Computed values

| formula | symmetry | method | result |
|---|---|---|---|
| Rb2SiTe3O12 | #166 | r2SCAN shifted to the HSE06 gap | refractive index perpendicular to the c axis at 589 nm 1.85; refractive index along the c axis at 589 nm 1.92 |
| KPbPtBr6 | #1 | r2SCAN+rVV10 shifted to the HSE06 gap | refractive index (589 nm, nearly ⊥ bc plane) 2.38; refractive index at 589 nm in a direction 4° from the b axis 2.45; RI at 589 nm (close to the ab-plane normal) 2.55 |
| Ba4Pd2PtO10 | P21/c | r2SCAN shifted to the HSE06 gap | refractive index along a* (λ = 589 nm) 2.55; refractive index along the c axis at 589 nm 2.65; index of refraction along b at a wavelength of 589 nm 2.75 |
| Ti2O3 | #71 | r2SCAN+U shifted to the HSE06 gap | refractive index na at 589 nm 2.30; index of refraction along b at a wavelength of 589 nm 2.32; refractive index along the c axis at 589 nm 2.38 |
| BeGeAsP | Cc | r2SCAN shifted to the HSE06 gap | principal refractive index at 589 nm (58° from a) 3.47; index of refraction along b at a wavelength of 589 nm 3.57; index of refraction at 589 nm for light polarized 23° from the c-axis 3.60 |
| Mn3CrP6Te2O24 | #1 | r2SCAN+U shifted to the HSE06 gap | refractive index at 589 nm in a direction 35° from the b axis 1.76; principal refractive index at 589 nm (42° from a) 1.79; index of refraction at 589 nm for light polarized 56° from the c-axis 1.87 |
| K2TlCrBr6 | #14 | r2SCAN+U+rVV10 shifted to the HSE06 gap | principal refractive index at 589 nm (7° from a) 2.12; RI at 589 nm (close to the ab-plane normal) 2.15; index of refraction along b at a wavelength of 589 nm 2.17 |
| PbVF6 | #2 | r2SCAN+U shifted to the HSE06 gap | refractive index (589 nm, nearly ⊥ bc plane) 1.68; refractive index at 589 nm in a direction 40° from the b axis 1.72; index of refraction at 589 nm for light polarized 44° from the c-axis 1.73 |
| CdIn4P4Se | R3m | r2SCAN+rVV10 shifted to the HSE06 gap | refractive index perpendicular to the c axis at 589 nm 3.31; refractive index along the c axis at 589 nm 3.30 |
| C14H10F6N2 | #2 | r2SCAN+rVV10 shifted to the HSE06 gap | principal refractive index at 589 nm (52° from a) 1.54; principal refractive index at 589 nm (41° from a) 1.63; refractive index at 589 nm in a direction 36° from the b axis 1.86 |
| HgH2S | C2/m | r2SCAN+rVV10 shifted to the HSE06 gap | index of refraction at 589 nm for light polarized 5° from the c-axis 2.43; refractive index (589 nm, nearly ⊥ bc plane) 3.12; index of refraction along b at a wavelength of 589 nm 3.31 |
| alpha-Li3BO3 | - | r2SCAN shifted to the HSE06 gap | principal refractive index at 589 nm (7° from a) 1.55; index of refraction along b at a wavelength of 589 nm 1.59; RI at 589 nm (close to the ab-plane normal) 1.61 |
| C5H7N5O2S | #14 | r2SCAN+rVV10 shifted to the HSE06 gap | index of refraction at 589 nm for light polarized perpendicular to the ab-plane 1.61; refractive index na at 589 nm 1.75; index of refraction along b at a wavelength of 589 nm 1.83 |
| CrP3O9 | C2/c | r2SCAN+U shifted to the HSE06 gap | index of refraction along b at a wavelength of 589 nm 1.63; principal refractive index at 589 nm (53° from a) 1.65; index of refraction at 589 nm for light polarized 17° from the c-axis 1.67 |
| EuCoTeO6 | #163 | r2SCAN+U shifted to the HSE06 gap | refractive index perpendicular to the c axis at 589 nm 2.15; refractive index along the c axis at 589 nm 2.16 |
| CsRbSnSe2S | #12 | r2SCAN+rVV10 shifted to the HSE06 gap | index of refraction along b at a wavelength of 589 nm 2.02; index of refraction at 589 nm for light polarized 63° from the c-axis 2.17; principal refractive index at 589 nm (26° from a) 2.24 |
| ordered Hg0.5Zn0.5Se | #33 | r2SCAN+rVV10 shifted to the HSE06 gap | refractive index na at 589 nm 2.86; index of refraction along b at a wavelength of 589 nm 2.92; refractive index along the c axis at 589 nm 2.94 |
| CaGaNpCl6 | #163 | r2SCAN+rVV10 shifted to the HSE06 gap | refractive index perpendicular to the c axis at 589 nm 1.81; refractive index along the c axis at 589 nm 1.76 |
| CsLa2CuS4 | #63 | r2SCAN+rVV10 shifted to the HSE06 gap | refractive index na at 589 nm 2.50; index of refraction along b at a wavelength of 589 nm 2.42; refractive index along the c axis at 589 nm 2.59 |
| Mn2HfTiO6 | #146 | r2SCAN+U shifted to the HSE06 gap | refractive index perpendicular to the c axis at 589 nm 2.25; refractive index along the c axis at 589 nm 2.18 |
| AgAlGeSe4 | #82 | r2SCAN+rVV10 shifted to the HSE06 gap | refractive index perpendicular to the c axis at 589 nm 2.93; refractive index along the c axis at 589 nm 2.89 |
| CoAuS2 | R-3m | r2SCAN shifted to the HSE06 gap | refractive index perpendicular to the c axis at 589 nm 3.63; refractive index along the c axis at 589 nm 3.76 |
| C22H24CuN6O10 | #2 | r2SCAN+rVV10 shifted to the HSE06 gap | index of refraction at 589 nm for light polarized 25° from the c-axis 1.51; refractive index at 589 nm in a direction 25° from the b axis 1.74; principal refractive index at 589 nm (47° from a) 1.80 |
| BiGaO3 | #26 | r2SCAN shifted to the HSE06 gap | refractive index na at 589 nm 2.38; index of refraction along b at a wavelength of 589 nm 2.28; refractive index along the c axis at 589 nm 2.24 |